Calculated properties

According to HSE06 with independent particles, wurtzite zinc telluride (wavelength: 248) has an absorption coefficient α at λ = 248 nm from the HSE06 band structure of 120.09 per μm and an electronic dielectric constant ε∞ (HSE06, IPA) of 6.90. As measured, ZnTe (zincblende, F-43m) has an electronic permittivity of 7.3.